DFT results

According to r²SCAN with spin-orbit coupling in second variation, hexagonal FeInO3 has a magnetocrystalline anisotropy constant K (r2SCAN) of 1.22 MJ/m³, a MCA energy per magnetic site at the r²SCAN level of 0.449 meV and a r2SCAN orbital moment on the atom with the largest magnetic moment of 0.013 Bohr magnetons. At the PBEsol level, UNI (space group P4/nmm, tetragonal) shows a f → unoccupied band transition energy within Hubbard-I of 4.2 eV.